Computed values

At the DFT-r2SCAN level, La5Fe2Al3 (Cmcm) shows an electron occupation of the 5d subshell per lanthanum atom of 2.3, a lanthanum 5d band centre (filled states only, Fermi level at zero) of -1.48 eV, an electron occupation of the 4f subshell per lanthanum atom of 0.1, a lanthanum 4f band centre (filled states only, Fermi level at zero) of -1.04 eV, an electron occupation of the 3d subshell per iron atom of 6.7 and an iron 3d band centre (filled states only, Fermi level at zero) of -2.36 eV.

According to DFT-r2SCAN, Ba3YIr2O9 (P-3m1) has an Ir magnetic moment of 0.65 μB.

At the DFT-r2SCAN level, Na2LiIrH6 (P-3m1) shows a V_zz at the Na nucleus of 1.50 ×10²¹ V/m², a η of the EFG at Na of 0.00, an absolute value of eQV_zz/h at the sodium nucleus of 3.77 MHz, a highest Na NQR frequency of 1.89 MHz, a V_zz at the Li nucleus of -0.31 ×10²¹ V/m² and a η of the EFG at Li of 0.00.

At the r2SCAN+U level, Li₂TlCrF₆ (No. 15) shows a conduction-band effective mass at 10° from [101] of 1.9 m₀, a conduction-band effective mass at 8° from [101̄] of 5.9 m₀ and an electron effective mass m_e* along the b direction of 7.0 m₀.

At the DFT-r2SCAN level, Ir₂Sn₃ (No. 15) shows a σ_abs/V for a small spherical nanoparticle in water at λ = 400–700 nm of 11 μm²/μm³ and a σ_abs/V for a small spherical nanoparticle in water at λ = 700–1350 nm of 4.3 μm²/μm³.

According to DFT-r2SCAN, Y₃MgIn₂ (No. 65) has an optical reflectivity R at 450 nm of 58 %, an optical reflectivity R at 550 nm of 59 %, an optical reflectivity R at 633 nm of 59 % and an optical reflectivity R at 650 nm of 59 %.

According to r2SCAN+U, CrTi(PO4)2 (P1) has an electron occupation of the 3d subshell per chromium atom of 4.2, an occupied Cr 3d band center relative to the valence band maximum of -2.67 eV, an electron occupation of the 3d subshell per titanium atom of 2.0, an occupied Ti 3d band center relative to the valence band maximum of -5.64 eV, an electron occupation of the 3p subshell per phosphorus atom of 1.0 and an occupied P 3p band center relative to the valence band maximum of -7.73 eV.

According to r2SCAN+U+rVV10, Cs2MnVBr6 (Fm-3m) has an electron occupation of the 5p subshell per cesium atom of 6.0, an occupied Cs 5p band center relative to the valence band maximum of -7.52 eV, an electron occupation of the 3d subshell per manganese atom of 5.2, an occupied Mn 3d band center relative to the valence band maximum of -4.26 eV, an electron occupation of the 3d subshell per vanadium atom of 3.6 and an occupied V 3d band center relative to the valence band maximum of -0.86 eV.